At the PBEsol level, Co_2 cluster on monolayer WS2 (lowest-energy structure found, unreacted with the surface) (remark: the same calculation in r2SCAN+rVV10 missed its lab check; rests on an intact structure that is metastable against reacting with the surface) shows an energy gain per atom on clustering of isolated adatoms (positive if clustering is favourable) of 0.30 eV, a single-atom removal energy, referenced to an isolated adatom on the surface of 0.61 eV, an energy per metal atom referenced to the bulk phase of the metal of 2.35 eV and a mean adsorption energy per atom relative to free atoms (positive = exothermic) of 3.47 eV.

At the RPBE-D3//r2SCAN+rVV10 level, N2O on bare TiO2 anatase (101) (molecular adsorbate, areal density 0.86 nm⁻²) shows a ΔE_ads (negative means binding) of -0.34 eV.

According to a collision-limit estimate on PBE0-D3(BJ), the gas-phase reaction Os(PF3)3 → Os(PF3)2 + PF3 (remark: not checked against measurements; a ground state's spin is unsure) has a log10 of the upper-bound first-order rate constant (s⁻¹) in the high-pressure limit at 200 °C of -5.0, a log10 of the upper-bound first-order rate constant (s⁻¹) in the high-pressure limit at 300 °C of -0.8 and a log10 of the upper-bound first-order rate constant (s⁻¹) in the high-pressure limit at 400 °C of 2.1.

According to r2SCAN+rVV10, the etch step (*N)3SiF + HCl(g) → (*N)2SiClF + *NH (HCl breaking the Si-N back bond) on amorphous Si3N4 surface bearing 4.3 fluorine atoms and 4.3 NH groups per square nanometer (Si site, starting coordination 1 F (1.58 Å) + 3 N (1.73, 1.77, 1.80 Å), rupture of the 1.77 Å bond, lateral cell area 1.16 nm²) (remark: this method missed its lab check on barriers; a higher saddle may lie on the way; its edge-sharing tetrahedra may be unusually reactive; one patch of a glass that a learned potential made; one site of one small amorphous model; the saddle covers only a later part of the step; the surface is metastable, as it has a lower form) has a barrier height ΔE‡ above the adsorbed pre-reaction complex of 0.97 eV and a transition state energy ETS referenced to the free reactants of 0.57 eV.